Calculated properties

baddeleyite-type hafnium dioxide, La_Hf–W_Hf center, charge +2, spin 1/2, about C1 symmetry, nucleus: Hf with 7 O at 2.01 to 2.56 Å, 2.56 Å from the atom with the most spin | r2SCAN on HSE06 geometries (remark: the isotropic part lacks core polarization) | Hf-177 isotropic HFCC: -17.2 MHz | dipolar ¹⁷⁷Hf hyperfine coupling constant T (A∥ = a_iso + 2T): -0.75 MHz